At the rSCAN level, SnHgS2 (space group P4mm) (remark: doubtful: it includes the strain energy of another functional's geometry) shows a ΔH_f of -0.1 eV atom⁻¹.